DFT results

SiH3Cl adsorbed on the CH3O-precovered Si-terminated NbSi2(10-12) surface (7.8 CH3O/nm²), 1.53 nm² cell by r2SCAN+rVV10//rev-vdW-DF2 (remark: the same calculation in rev-vdW-DF2 missed its lab check on clean surfaces; the surface itself rearranges; an adsorbed state may be short-lived; it may split as it lands; it binds differently on the clean surface) → change in adsorbate binding energy from the clean surface (positive = weakened, negative = strengthened) 0.79 eV
SiH3N(CH3)2 adsorbed on the CH3O-precovered Si-terminated TaSi2(10-12) surface (7.9 CH3O/nm²), 1.53 nm² cell by RPBE//rev-vdW-DF2 (remark: the same calculation in rev-vdW-DF2 missed its lab check on clean surfaces; the surface itself rearranges; the layer rearranges into a lower form than its reference; an adsorbed state may be short-lived; it may split as it lands; the layer has a lower arrangement that the search missed; the search may have missed a lower arrangement of the layer; may include a further rebuilding of the surface; it binds differently on the clean surface) → change in adsorbate binding energy from the clean surface (positive = weakened, negative = strengthened) 0.68 eV
Ru(CH2CHCHCH2)(PhEt) adsorbed on Ru(0001) precovered with 7.5 CO per nm², 1.59 nm² cell, PhEt: ethylbenzene by optB88-vdW//rev-vdW-DF2 (remark: the same calculation in rev-vdW-DF2 missed its lab check on clean surfaces; an adsorbate's ring lies on the surface, and has nearly left its metal; an adsorbed state may be short-lived; a bond is so stretched that an adsorbate may be little more than its pieces) → change in adsorbate binding energy from the clean surface (positive = weakened, negative = strengthened) 1.51 eV
adsorbed MoOCl4 on Mo(110) with preadsorbed CO at 10.7 per nm², 1.12 nm² cell by rev-vdW-DF2 (remark: this method missed its lab check on clean surfaces; a pose with a barely broken bond is lower; an adsorbed state may be short-lived; it may split as it lands; it binds differently on the clean surface) → change in adsorbate binding energy from the clean surface (positive = weakened, negative = strengthened) 5.73 eV